Computed values

Mg₂AuCd in Fm3̄m, #225 was studied in PBEsol, where its elastic stiffness constant C44 equals 52.31 GPa and its Voigt-Reuss-Hill Poisson ratio ν_VRH equals 0.349. Within PBE, GaAlNP in Cm (-3% biaxial strain in the (010) plane) is found to have a theoretical minimum direct band gap of 0.442 eV.